Computed values

## Tm3B5O12 in Pmna
DFT-PBEsol results
remark: 4f moments left out
magnetic moment: 0.00 μB/atom

## SrAsBr in P4/nmm
r2SCAN+rVV10 results
magnetic moment: 0.00 μB/atom

## Sc-Sn compound Sc<sub>3</sub>Sn in P6<sub>3</sub>/mmc, No. 194
DFT-r2SCAN results
magnetic moment: 0.59 μB/atom

## Ba2CrNbO6 in R-3m
DFT-r2SCAN results
magnetic moment: 0.00 μB/atom

## platinum silicide (Pt<sub>3</sub>Si<sub>4</sub>) in C2/m, No. 12
DFT-r2SCAN results
magnetic moment: 0.00 μB/atom

## CaY<sub>2</sub>Ge<sub>4</sub>O<sub>12</sub> in Cmme, No. 67
DFT-r2SCAN results
magnetic moment: 0.00 μB/atom

## LiHo<sub>3</sub>Ge<sub>2</sub>O<sub>8</sub>F<sub>2</sub> in C2/c, No. 15
DFT-HSE06 results
remark: 4f moments left out
magnetic moment: 0.00 μB/atom

## CuCdAlTe3 in C2221
DFT-r2SCAN results
magnetic moment: 0.00 μB/atom

## Au3Hg7 in Im-3m
DFT-r2SCAN results
magnetic moment: 0.00 μB/atom

## barium molybdenum oxide (Ba<sub>3</sub>Mo<sub>2</sub>O<sub>8</sub>) in C2, No. 5
r2SCAN+U results
magnetic moment: 0.00 μB/atom

## strontium silicide (Sr<sub>2</sub>Si<sub>3</sub>) in Cmcm, No. 63
DFT-r2SCAN results
magnetic moment: 0.00 μB/atom

## strontium erbium oxide (SrEr<sub>2</sub>O<sub>4</sub>) in Pnma, No. 62
DFT-r2SCAN results
remark: 4f moments left out
magnetic moment: 0.00 μB/atom

## Fe4CoSn in P4/mmm
DFT-r2SCAN results
magnetic moment: 0.00 μB/atom

## Y-Mg-Rh compound Y<sub>4</sub>Mg<sub>3</sub>Rh<sub>2</sub> in P2/m, No. 10
r2SCAN+rVV10 results
magnetic moment: 0.00 μB/atom

## Li-Ca-In compound LiCa<sub>3</sub>In in Cmcm, No. 63
DFT-r2SCAN results
magnetic moment: 0.00 μB/atom

## Sb<sub>2</sub>OSe<sub>2</sub> in P4/nmm, No. 129
rev-vdW-DF2 results
magnetic moment: 0.00 μB/atom

## Cu<sub>2</sub>CdSiSe<sub>4</sub> in Pc, No. 7
r2SCAN+rVV10 results
magnetic moment: 0.00 μB/atom

## Nb-Mo compound NbMo<sub>5</sub> in Cmmm, No. 65
rev-vdW-DF2 results
magnetic moment: 0.00 μB/atom

## CaMnO3 in R-3
r2SCAN+U results
magnetic moment: 0.00 μB/atom

## GeIrO<sub>4</sub> in Cmmm, No. 65
DFT-r2SCAN results
remark: the magnetic order is undecided
magnetic moment: 0.00 μB/atom

## calcium zinc selenide (CaZnSe<sub>2</sub>) in Pmn2<sub>1</sub>, No. 31
r2SCAN+rVV10 results
magnetic moment: 0.00 μB/atom

## Al₆Fe₆Er in #71
DFT-r2SCAN results
remark: 4f moments left out; the magnetic order is undecided
magnetic moment: 0.93 μB/atom

## AgCdInSe3 in C2221
DFT-r2SCAN results
magnetic moment: 0.00 μB/atom

## La<sub>4</sub>ON<sub>2</sub> in R-3m, No. 166
DFT-PBEsol results
magnetic moment: 0.00 μB/atom